Computed values

| crystal | symmetry | method | V/N [Å^3/atom] |
|---|---|---|---|
| WTi2S2Se4 | P3m1 | r2SCAN+D3(BJ) | 21.2 |
| Ta2ZnC | No. 166 | HSE | 14.3 |